Computed values

r2SCAN predicts that Co10Cu4TaV in Cmmm, no. 65 (remark: doubtful) has a density ρ of 9.659 g/cm³, a ⟨d_NN⟩ of 2.492 angstrom, a lattice parameter a of 5.030 angstrom, a unit cell dimension b of 14.62 angstrom, a lattice parameter c of 5.028 angstrom and an average bond length from V to its 12 closest atoms of 2.531 angstrom.
r2SCAN gives CoMo3Ta6W2 in Immm, no. 71 a density ρ of 15.28 g/cm³, a ⟨d_NN⟩ of 2.751 angstrom, a lattice parameter a of 4.525 angstrom, a unit cell dimension b of 6.379 angstrom, a lattice parameter c of 13.55 angstrom and an average bond length from Mo to its 8 closest atoms of 2.766 angstrom.
r2SCAN gives Mo3W in Fm-3m, no. 225 a density ρ of 12.46 g/cm³, a ⟨d_NN⟩ of 2.733 angstrom, a lattice parameter a of 6.311 angstrom, an average bond length from Mo to its 8 closest atoms of 2.733 angstrom and an average bond length from W to its 8 closest atoms of 2.733 angstrom.
r2SCAN predicts that Ag2Hf5Ta in P-4m2, no. 115 has a density ρ of 13.43 g/cm³, a ⟨d_NN⟩ of 2.772 angstrom, a lattice parameter a of 5.433 angstrom, a lattice parameter c of 5.401 angstrom, an average bond length from Ta to its 14 closest atoms of 3.143 angstrom and an average bond length from Hf to its 14 closest atoms of 3.153 angstrom.
r2SCAN predicts that AgSr4 in Fmmm, no. 69 has a density ρ of 3.402 g/cm³, a ⟨d_NN⟩ of 3.664 angstrom and an average bond length from Ag to its 8 closest atoms of 3.416 angstrom.
HSE06 predicts that La3O12ScSn2Sr2 in R3, no. 146 has a density ρ of 6.032 g/cm³, a ⟨d_NN⟩ of 2.156 angstrom, a lattice parameter a of 5.826 angstrom, a lattice parameter c of 29.96 angstrom, an average bond length from La to its 6 closest atoms of 2.452 angstrom and an average bond length from Sc to its 6 closest atoms of 2.116 angstrom.
r2SCAN+D3(BJ) predicts that CdHg3O4 in Pm, no. 6 has a density ρ of 10.53 g/cm³, a ⟨d_NN⟩ of 2.077 angstrom, a lattice parameter a of 3.478 angstrom, a unit cell dimension b of 5.216 angstrom, a lattice parameter c of 6.873 angstrom and a lattice angle β of the conventional cell of 100.2 degrees.
r2SCAN predicts that CuNiAl3 in Cmcm has a density ρ of 5.138 g/cm³, a ⟨d_NN⟩ of 2.521 angstrom, a lattice parameter a of 3.951 angstrom, a lattice parameter c of 3.953 angstrom, an average bond length from Ni to its 8 closest atoms of 2.526 angstrom and an average bond length from Cu to its 8 closest atoms of 2.526 angstrom.
r2SCAN predicts that AlInSSe in Cm, no. 8 has a density ρ of 3.814 g/cm³, a ⟨d_NN⟩ of 2.414 angstrom, a lattice parameter a of 10.98 angstrom, a unit cell dimension b of 5.875 angstrom, a lattice parameter c of 6.831 angstrom and a lattice angle β of the conventional cell of 92.64 degrees.
r2SCAN gives Pb6S3Sn2Te5 in Cm, no. 8 a density ρ of 7.130 g/cm³, a ⟨d_NN⟩ of 2.925 angstrom, a lattice parameter a of 29.21 angstrom, a unit cell dimension b of 4.440 angstrom, a lattice parameter c of 7.983 angstrom and a lattice angle β of the conventional cell of 94.82 degrees.
r2SCAN predicts that PdPt7Sn in Imm2, no. 44 has a density ρ of 18.69 g/cm³, a ⟨d_NN⟩ of 2.786 angstrom, a lattice parameter a of 4.003 angstrom, a unit cell dimension b of 8.436 angstrom, a lattice parameter c of 8.369 angstrom and an average bond length from Pd to its 12 closest atoms of 2.808 angstrom.
HSE06 gives CaCu3Ge3O12Si in R-3, no. 148 a density ρ of 6.097 g/cm³, a ⟨d_NN⟩ of 1.899 angstrom, a lattice parameter a of 10.10 angstrom, a lattice parameter c of 6.190 angstrom, an average bond length from Ge to its 6 closest atoms of 1.893 angstrom and an average bond length from Si to its 6 closest atoms of 1.816 angstrom.
r2SCAN predicts that Al8Ba4Ga6GeSi in I-42m, no. 121 has a density ρ of 4.714 g/cm³, a ⟨d_NN⟩ of 2.817 angstrom, a lattice parameter a of 6.486 angstrom, a lattice parameter c of 21.51 angstrom, an average bond length from Ge to its 4 closest atoms of 2.675 angstrom and an average bond length from Si to its 4 closest atoms of 2.618 angstrom.
r2SCAN gives CHfRu6Ti in F-43m, no. 216 a density ρ of 11.41 g/cm³, a ⟨d_NN⟩ of 2.205 angstrom, a lattice parameter a of 7.894 angstrom, an average bond length from Hf to its 12 closest atoms of 2.792 angstrom and an average bond length from Ti to its 12 closest atoms of 2.792 angstrom.
PBEsol gives CdS2Zn in I-42d, no. 122 a density ρ of 4.602 g/cm³, a ⟨d_NN⟩ of 2.375 angstrom, a lattice parameter a of 5.618 angstrom, a lattice parameter c of 11.06 angstrom and an average bond length from Cd to its 4 closest atoms of 2.522 angstrom.
r2SCAN gives LaY5SbAs5 in P1 a density ρ of 5.661 g/cm³, a ⟨d_NN⟩ of 2.921 angstrom, a lattice parameter a of 7.291 angstrom, a unit cell dimension b of 7.293 angstrom, a lattice parameter c of 7.295 angstrom and an average bond length from Sb to its 6 closest atoms of 3.061 angstrom.
r2SCAN gives Al5AsP3Sb in Cm, no. 8 a density ρ of 3.130 g/cm³, a ⟨d_NN⟩ of 2.409 angstrom, a lattice parameter a of 20.77 angstrom, a unit cell dimension b of 3.992 angstrom, a lattice parameter c of 5.645 angstrom and a lattice angle β of the conventional cell of 105.8 degrees.
PBEsol gives Am4AsP3 in Pm-3m, no. 221 a density ρ of 10.34 g/cm³, a ⟨d_NN⟩ of 2.840 angstrom, a lattice parameter a of 5.679 angstrom, an average bond length from P to its 6 closest atoms of 2.840 angstrom and an average bond length from As to its 6 closest atoms of 2.840 angstrom.
HSE06 gives Ca2PbSn3Sr2Te8 in C2/m, no. 12 a density ρ of 5.569 g/cm³, a ⟨d_NN⟩ of 3.220 angstrom, a lattice parameter a of 15.88 angstrom, a unit cell dimension b of 9.162 angstrom, a lattice parameter c of 9.216 angstrom and a lattice angle β of the conventional cell of 125.1 degrees.
r2SCAN predicts that Ag4B4TeSSe6 in P1 has a density ρ of 5.993 g/cm³, a ⟨d_NN⟩ of 2.196 angstrom, a lattice parameter a of 5.698 angstrom, a unit cell dimension b of 5.968 angstrom, a lattice parameter c of 10.54 angstrom and an average bond length from S to its 2 closest atoms of 1.928 angstrom.
r2SCAN gives MnV2Co6Ge3 in Immm a density ρ of 8.606 g/cm³, a ⟨d_NN⟩ of 2.458 angstrom, a lattice parameter a of 4.060 angstrom, a unit cell dimension b of 5.684 angstrom, a lattice parameter c of 12.18 angstrom and an average bond length from Mn to its 8 closest atoms of 2.511 angstrom.
r2SCAN gives BaMo2Se3W in P21/m, no. 11 a density ρ of 7.809 g/cm³, a ⟨d_NN⟩ of 2.762 angstrom, a lattice parameter a of 9.035 angstrom, a unit cell dimension b of 4.497 angstrom, a lattice parameter c of 9.054 angstrom and a lattice angle β of the conventional cell of 119.9 degrees.
r2SCAN gives O2Pt3S2 in P4232, no. 208 a density ρ of 9.860 g/cm³, a ⟨d_NN⟩ of 2.165 angstrom, a lattice parameter a of 6.123 angstrom, an average bond length from O to its 3 closest atoms of 2.165 angstrom and an average bond length from S to its 3 closest atoms of 2.165 angstrom.
PBEsol predicts that Sc3TiNi3Pd in C2/c has a density ρ of 6.307 g/cm³, a ⟨d_NN⟩ of 2.646 angstrom, a lattice parameter a of 6.325 angstrom, a unit cell dimension b of 12.44 angstrom, a lattice parameter c of 6.226 angstrom and a lattice angle β of the conventional cell of 90.50 degrees.
HSE06 gives F3Fr2HNi in Fmm2, no. 42 a density ρ of 5.218 g/cm³, a ⟨d_NN⟩ of 2.104 angstrom, a lattice parameter a of 8.247 angstrom, a unit cell dimension b of 9.433 angstrom, a lattice parameter c of 9.208 angstrom and a ⟨d_NN⟩ for H of 1.480 angstrom.
r2SCAN predicts that Ca3N3Si in R-3, no. 148 has a density ρ of 2.926 g/cm³, a ⟨d_NN⟩ of 2.048 angstrom, a lattice parameter a of 9.064 angstrom, a lattice parameter c of 9.109 angstrom and an average bond length from Si to its 3 closest atoms of 1.775 angstrom.
PBEsol predicts that AgCoNbNi3 in R3m, no. 160 has a density ρ of 9.898 g/cm³, a ⟨d_NN⟩ of 2.474 angstrom, a lattice parameter a of 4.684 angstrom, a lattice parameter c of 11.54 angstrom, an average bond length from Co to its 6 closest atoms of 2.352 angstrom and an average bond length from Ni to its 6 closest atoms of 2.345 angstrom.
r2SCAN predicts that AgCuF8Ti in P3m1, no. 156 has a density ρ of 4.356 g/cm³, a ⟨d_NN⟩ of 1.925 angstrom, a lattice parameter a of 6.366 angstrom, a lattice parameter c of 4.033 angstrom, an average bond length from Ag to its 5 closest atoms of 2.113 angstrom and an average bond length from Cu to its 5 closest atoms of 2.008 angstrom.
rVV10 gives AsPTe3 in C2/m, no. 12 a density ρ of 5.703 g/cm³, a ⟨d_NN⟩ of 2.839 angstrom, a lattice parameter a of 19.75 angstrom, a unit cell dimension b of 4.094 angstrom, a lattice parameter c of 7.094 angstrom and a lattice angle β of the conventional cell of 97.04 degrees.
r2SCAN predicts that N5Nb2Ta2 in Cm, no. 8 has a density ρ of 10.13 g/cm³, a ⟨d_NN⟩ of 2.108 angstrom, a lattice parameter a of 9.713 angstrom, a unit cell dimension b of 4.277 angstrom, a lattice parameter c of 6.869 angstrom and a lattice angle β of the conventional cell of 134.8 degrees.
r2SCAN predicts that OPb2SnSr in P4/mmm, no. 123 has a density ρ of 8.205 g/cm³, a ⟨d_NN⟩ of 2.720 angstrom, a lattice parameter a of 5.109 angstrom, a lattice parameter c of 4.936 angstrom, an average bond length from Sr to its 2 closest atoms of 2.468 angstrom and an average bond length from Pb to its 2 closest atoms of 2.555 angstrom.
PBEsol gives ScTaO4 in I41/a a density ρ of 7.477 g/cm³, a ⟨d_NN⟩ of 1.944 angstrom, a lattice parameter a of 4.982 angstrom, a lattice parameter c of 10.37 angstrom and an average bond length from Ta to its 4 closest atoms of 1.904 angstrom.